* Ag4As4K5Na2Sr [#1], dopants close together: MACE-MPA-0+D3(BJ) (machine-learned potential) defect–defect interaction energy (negative if attractive) -0.058 eV
* ordered InAs0.25Sb0.75 [#121]: r²SCAN G_Hill 23.47 GPa, E_Hill 60.21 GPa, elastic tensor component C11 67.20 GPa, elastic tensor component C12 35.60 GPa, elastic tensor component C13 35.74 GPa, elastic tensor component C33 66.89 GPa
* HfMoZnZr [#216], neutral point defect V_Mo, 32-atom simulation cell, with respect to the elemental phases: r²SCAN formation enthalpy 0.79 eV
* palladium silicide (Pd2Si) [#129], (100) surface, film thickness 5.6 Å: DFT-LDA (remark: doubtful: it includes the strain energy of another functional's geometry) surface energy 1.80 J m-2
* Au4Rh, thin (101)-oriented layer, slab thickness ca. 10 Å, Miller indices {531} in the underlying cubic lattice, Pt substitution at the outermost Au positions: HSE electron work function 5.47 eV
* Cu5Pt6 [#1], point defect Co_Cu (site 4 of 5), 1/15 substitution: GGA-PBEsol substitutional energy 0.53 eV
* γ′-gallium selenide, nanosheet, 3L: PBEsol+D3 conduction band minimum below the vacuum level 4.07 eV; vs observed: GaSe (phase not stated): electron affinity = 3.35 eV
* (010)-oriented Cd2ORb2Se2 surface [#12], film thickness 10.6 Å: DFT-LDA ionisation energy 4.85 eV
* InTi3 [#223], point defect Mg_In, 1/8 substitution: r²SCAN+SOC substitutional energy 1.71 eV
* Ge7Mo3SiTa [#6], neutral point defect Mo_Ge (next to 4 Ge, 3 Mo and 1 Ta), 24-atom simulation cell, with respect to the elemental phases: HSE (remark: doubtful: it includes the strain energy of another functional's geometry) formation enthalpy 2.21 eV
* (010)-oriented ordered GaP0.4As0.2Sb0.4 surface [#44], film thickness 8.1 Å: HSE nearest-neighbor distance averaged over all atoms 2.434 Å, separation of the film's two opposite outermost atomic planes 7.201 Å, minimum nearest-neighbour distance 2.333 Å
* Sc3As2Te [P63/mmc], P substituting for Te, 1 in 8: r²SCAN+SOC electronic DOS in a window of about ±0.4 eV centered on the Fermi energy 0.286 states/eV per atom
* C15 TiCo2 [Fd-3m], Be substituting for Co, 25% Be: LAK electronic DOS in a window of about ±0.4 eV centered on the Fermi energy 0.910 states/eV per atom
* Co2FeS4 [#141], neutral point defect V_S, 28-atom simulation cell, with respect to the elemental phases: DFT-LDA (remark: doubtful: it includes the strain energy of another functional's geometry) formation enthalpy 4.95 eV
* CaPRu [#129]: HSE (remark: doubtful: it includes the strain energy of another functional's geometry) formation energy per atom -0.94 eV atom⁻¹
* Co8C3N [C2/m]: OFR2 electronic DOS in a window of about ±0.4 eV centered on the Fermi energy 1.004 states/eV per atom